r2SCAN+U shifted to the HSE06 gap predicts that Li3FeO4 (P2/c) has a refractive index at 589 nm (at 3° from a) of 2.66, a refractive index at 589 nm (along b) of 2.85 and a refractive index at 589 nm (nearly perpendicular to the ab plane) of 3.02.

r2SCAN+rVV10 shifted to the HSE06 gap gives beta-PtI2 a refractive index at 589 nm (at 29° from a) of 3.26, a refractive index at 589 nm (at 42° from c) of 4.24 and a refractive index at 589 nm (along b) of 4.34.

r2SCAN shifted to the HSE06 gap gives Ca3EuN2I2 (P3m1) a refractive index at 589 nm (across c) of 2.41 and a refractive index at 589 nm (along c) of 2.47.

r2SCAN+rVV10 shifted to the HSE06 gap predicts that indium phosphide (InP5) (No. 26) has a refractive index at 589 nm (along a) of 4.91, a refractive index at 589 nm (along b) of 4.73 and a refractive index at 589 nm (along c) of 4.38.

r2SCAN+rVV10 shifted to the HSE06 gap gives C16H13NO4 (No. 2) a refractive index at 589 nm (at 49° from c) of 1.64, a refractive index at 589 nm (another way at 49° from c) of 2.05 and a refractive index at 589 nm (at 35° from b) of 2.23.

r2SCAN+rVV10 shifted to the HSE06 gap gives C14H12N2O4SZn (No. 2) a refractive index at 589 nm (at 38° from a) of 1.59, a refractive index at 589 nm (at 40° from c) of 2.00 and a refractive index at 589 nm (at 47° from b) of 2.19.

r2SCAN shifted to the HSE06 gap predicts that TlTiO5P (No. 52) has a refractive index at 589 nm (along a) of 2.07, a refractive index at 589 nm (along b) of 2.15 and a refractive index at 589 nm (along c) of 2.11.

r2SCAN+rVV10 shifted to the HSE06 gap gives C10H15NO3 (P21) a refractive index at 589 nm (at 35° from c) of 1.63, a refractive index at 589 nm (along b) of 1.65 and a refractive index at 589 nm (at 29° from a) of 1.68.

r2SCAN shifted to the HSE06 gap + spin-orbit coupling gives Ba2OAtF (No. 12) a refractive index at 589 nm (at 19° from c) of 1.95, a refractive index at 589 nm (at 48° from a) of 2.00 and a refractive index at 589 nm (along b) of 2.01.

r2SCAN shifted to the HSE06 gap predicts that potassium neptunium fluoride (K3NpF6) (No. 14) has a refractive index at 589 nm (along b) of 1.45, a refractive index at 589 nm (at 15° from c) of 1.45 and a refractive index at 589 nm (at 48° from a) of 1.48.

r2SCAN shifted to the HSE06 gap gives lithium scandium hafnium sulfide (LiScHfS4) (No. 74) a refractive index at 589 nm (along a) of 2.80, a refractive index at 589 nm (along b) of 2.66 and a refractive index at 589 nm (along c) of 2.72.

r2SCAN+rVV10 shifted to the HSE06 gap predicts that C6H2NF5 (Cc) has a refractive index at 589 nm (nearly perpendicular to the ab plane) of 1.44, a refractive index at 589 nm (at 4° from a) of 1.82 and a refractive index at 589 nm (along b) of 1.91.

r2SCAN+rVV10 shifted to the HSE06 gap gives C26H20N2 (C2) a refractive index at 589 nm (at 38° from a) of 1.70, a refractive index at 589 nm (along b) of 2.14 and a refractive index at 589 nm (at 50° from c) of 2.42.

r2SCAN+rVV10 shifted to the HSE06 gap gives C17H15N3OS (No. 2) a refractive index at 589 nm (at 24° from a) of 1.60, a refractive index at 589 nm (at 30° from b) of 2.01 and a refractive index at 589 nm (at 31° from c) of 2.49.

r2SCAN+rVV10 shifted to the HSE06 gap predicts that CsAt2 (No. 139) has a refractive index at 589 nm (across c) of 1.94 and a refractive index at 589 nm (along c) of 6.69.

r2SCAN+U shifted to the HSE06 gap gives bismuth manganese oxide (BiMn2O6) (No. 162) a refractive index at 589 nm (across c) of 2.96 and a refractive index at 589 nm (along c) of 3.06.

r2SCAN+U shifted to the HSE06 gap gives iron titanium fluoride (FeTiF6) (No. 71) a refractive index at 589 nm (along a) of 1.79, a refractive index at 589 nm (along b) of 1.76 and a refractive index at 589 nm (along c) of 1.98.

r2SCAN+rVV10 shifted to the HSE06 gap predicts that MgAg2SiTe4 (No. 121) has a refractive index at 589 nm (across c) of 3.12 and a refractive index at 589 nm (along c) of 3.46.

r2SCAN+rVV10 shifted to the HSE06 gap gives NpP2S6 (No. 84) a refractive index at 589 nm (across c) of 2.60 and a refractive index at 589 nm (along c) of 2.92.

r2SCAN shifted to the HSE06 gap gives francium thorium fluoride (Fr2ThF6) (No. 189) a refractive index at 589 nm (across c) of 1.59 and a refractive index at 589 nm (along c) of 1.61.

r2SCAN+rVV10 shifted to the HSE06 gap gives Tl2H2S (No. 12) a refractive index at 589 nm (nearly perpendicular to the ab plane) of 2.54, a refractive index at 589 nm (along b) of 3.09 and a refractive index at 589 nm (at 4° from a) of 3.10.

r2SCAN shifted to the HSE06 gap predicts that AlBaSi5O2N7 (No. 1) has a refractive index at 589 nm (at 34° from c) of 1.91, a refractive index at 589 nm (at 56° from c) of 1.92 and a refractive index at 589 nm (at 28° from a) of 1.94.

r2SCAN+U+rVV10 shifted to the HSE06 gap predicts that TlGeVCl6 (No. 149) has a refractive index at 589 nm (across c) of 2.06 and a refractive index at 589 nm (along c) of 2.02.

r2SCAN shifted to the HSE06 gap + spin-orbit coupling gives Bi2GeS4 (No. 62) a refractive index at 589 nm (along a) of 4.09, a refractive index at 589 nm (along b) of 4.60 and a refractive index at 589 nm (along c) of 4.76.